First-principles data

* bare monoclinic-phase ZrO2 (-111) substrate, surface Zr atom (bonded to 6 O, and to F of the adsorbate; 0.8 Å below the adsorbate-free surface's top heavy atom; one of 2 alike) beside intact adsorbed ClF3, surface coverage 0.75 nm⁻²: r²SCAN ΔSCF on r²SCAN+rVV10 geometries (remark: its lab check passed, but had no case like this; at best metastable, as a reacted form is lower; less sure for a transition metal in a compound) Zr 3d5/2 BE shift from the substrate signal -0.04 eV, Zr 3d5/2 CLS in the initial-state approximation, relative to the substrate peak -0.20 eV, final-state (screening) contribution to the Zr 3d5/2 binding energy shift from the substrate line 0.16 eV
* Mn at the Σ3 (112) symmetric tilt boundary with a [1-10] tilt axis in fcc copper, solute in place of Cu, solute density per area 6.39 nm⁻²: r2SCAN minimum Mn-Mn distance 2.53 Å, minimum Mn-Cu distance 2.56 Å, Bader charge of the Mn solute 0.58 e, segregation-induced normal expansion of the grain boundary, relative to the undecorated boundary 0.10 Å, magnetic moment of the Mn solute 3.85 Bohr magnetons
* oxidation of the Si–H bond in SiF3-H by H2SO5 in aqueous solution, 3 additional explicit water molecules, 1 M preassociated etchant, stepwise oxidation: r²SCAN-D4/SMD//B3LYP-D4 (remark: this method missed its lab check) Δ‡G at 25 °C (greatest increase from the reactants or any preceding local minimum) 50.1 kJ/mol, log₁₀(k_TST/s⁻¹) per bond (25 °C, [preassociated etchant] = 1 M) 4.0
* hydroxylated (-111) surface of monoclinic HfO2 with 2.3 terminal OH/nm² and 2.3 bridging OH/nm², band of the C-C stretch of CH3 bonded to C (2 modes per cell) at the reacting site after the step O-H* + AlEt3 → O-AlEt2* + C2H6, slab model with a cell area of 1.3 nm²: PBEsol (remark: such values missed their lab check in r2SCAN+rVV10; the product may have lower forms) intensity-weighted centroid of the harmonic frequencies 1008 cm⁻¹
* In-Zn-O in the amorphous phase (In:Zn at. ratio 2:1), Zn atom (bonded to 5 O; 3.81 Å from the defect) at an O vacancy (charge +2; the missing O was bonded to 4 In; nearest metals In at 2.1 Å, In at 2.3 Å, In at 2.5 Å, In at 2.6 Å and In at 3.3 Å): LAK on r²SCAN geometries (remark: such values missed their lab check; a learned potential made the glass; the sign means little, as η is near 1) ⁶⁷Zn C_Q -18.4 MHz
* third transition state in the aqueous cleavage of the Si-Sb bond of Si(OH)3-SbH2 (a cluster model of antimony-doped silicon) by F⁻, 3 further explicit waters, etchant at 1 mol/L, associative path; at this point: H transfer: ωB97M-V/SMD//B3LYP-D4 IAO partial charge of the central Si 1.94 e, IAO atomic charge on the departing Sb atom -0.15 e
* bare C54-TiSi2(001), recoil ejection of Ti from the surface, Ti given 7.239 eV along the outward surface normal, 2 Ti-Ti and 8 Ti-Si bonds to the rest of the surface, Δz = 0.07 Å below the highest atom, 1.57 nm² cell, 0 K, single run: r²SCAN molecular dynamics normal component of the Ti kinetic energy after 103.02 fs 0.95 eV, normal component of the Ti kinetic energy after 130.84 fs 0.68 eV
* Si(100)-(2×1) with every dimer capped by one OH and one H, the OH groups aligned on one side of the row, surface O atom (bonded to H and Si, and to Ga of the adsorbate; donating an H bond to O; 0.1 Å below the adsorbate-free surface's top heavy atom) beside intact adsorbed GaCl3, surface coverage 0.85 nm⁻²: PBEsol ΔSCF on r²SCAN+rVV10 geometries (remark: its lab check passed, but had no case like this; the surface is metastable, as it has a lower form) O 1s binding energy (referenced to the vacuum level of the adsorbate-free surface, calibrated to one measured line) 537.49 eV
* amorphous Ga-Zn oxide (Ga:Zn = 2:1), O atom (neighbours Ga at 1.82 Å (which has 4 O), Ga at 1.94 Å (4 O), Zn at 2.02 Å (5 O); 3.71 Å from the defect) at interstitial H (charge -1; as H on metal; nearest metals Zn at 1.6 Å, Ga at 1.8 Å, Ga at 2.9 Å, Zn at 3.1 Å and Zn at 3.2 Å): r2SCAN (remark: such values missed their lab check; a learned potential made the glass; usually not the lowest form at this charge) ¹⁷O quadrupole coupling constant (C_Q) 5.20 MHz, EFG asymmetry parameter η 0.85
* amorphous multicomponent oxide with In, Ga and Zn cations in a mole ratio of 3:2:1, In atom (bonded to 5 O; to 6 O without the defect; 2.63 Å from the defect) at an O vacancy (charge +2; the missing O was bonded to 4 In; nearest metals In at 2.3 Å, In at 2.5 Å, In at 2.6 Å, In at 2.9 Å and In at 3.2 Å): r2SCAN (remark: not checked against measurements; a learned potential made the glass; without the cell's charged background, about 0.2 eV higher per unit of positive charge; with the core hole its sign may differ) initial-state In 1s core-level shift (CLS) from the mean In binding energy in the defect-free film -0.18 eV, initial-state In 1s core-level binding energy shift relative to the same atom in the defect-free structure 0.21 eV
* amorphous multicomponent oxide with In, Ga and Zn cations in a mole ratio of 1:1:2, O atom (neighbours Zn at 1.91 Å (which has 4 O), Zn at 2.02 Å (4 O), Zn at 2.03 Å (4 O), In at 2.19 Å (5 O)), quenched structure 8, no defects, broadening of 1 eV, energy axis shifted so the ZnO peak matches experiment: r²SCAN with a full core hole (remark: not checked against measurements; a learned potential made the glass) O K-edge absorption intensity at the top of peak 1 of 3 (as a cross section) 1.01 Mb, maximum cross-section σ_max of O K-edge absorption peak 2 of 3 1.08 Mb, σ_abs at the 3rd of 3 O K-edge peaks 0.87 Mb
* bare TiN(100) surface, C atom (in C4H10N; bonded to 3 H and C; one of 3 alike) of the adsorbed product of the step SiH2(NHtBu)2 → SiH2(NHtBu)* + NHtBu*, surface coverage 0.86 nm⁻²: r²SCAN ΔSCF on r²SCAN+rVV10 geometries (remark: its lab check passed, but had no case like this; the program warned about the relaxation's electronic state; the product may have lower forms; the hole is probably overscreened in this small cell) C 1s BE (vs. EF, one-point calibration to experiment) 285.95 eV
* a Si vacancy near the interface of SiO2 on the polar faces of 4H-SiC (model 3), 0.6 Å into the 4H-SiC from interface 1, the Si face, (0001), of 4H-SiC against SiO2, at a site bonded to 3 C + 1 O: HSE06 (remark: one site in one model; a metastable level; the defect moves or rebonds away from this site; includes a wider rearrangement of the stack; this method missed its lab check) (0/-1) charge transition level above the VBM of 4H-SiC 2.42 eV, depth of the 0/-1 charge transition level below the conduction band edge of 4H-SiC 0.71 eV, (0/-1) charge transition level above the VBM of amorphous SiO2 4.94 eV, energy from the 0/-1 transition level up to the amorphous SiO2 CBM 2.53 eV
* Al3GaP4 [P-43m], hafnium substitutional on aluminum (Hf_Al), alloy with an ordered atomic arrangement: r2SCAN no. of unpaired e⁻ (charge +1) 0.0, no. of unpaired e⁻ (charge 0) 1
* initial complex formed between Ta(CH3O)2F3 and CH3OH in the gas phase before protolytic cleavage to Ta(CH3O)3F2 and HF, 2S+1 = 1: ωB97M-V//ωB97X-D3(BJ) (remark: not checked against measurements) enthalpy relative to the separated reactants at 298 K -88.9 kJ/mol
* monoclinic (P21/c) Hf0.5Zr0.5O2 with Al on 6.25% of the cation sites and Cl on 3.12% of the anion sites, stress-free, one quasi-random Hf15Zr15Al2O62Cl2 cell: r²SCAN+rVV10 (remark: not checked against measurements) pseudocubic short-axis length 5.136 Å, middle pseudocubic lattice parameter 5.152 Å, pseudocubic long-axis length 5.365 Å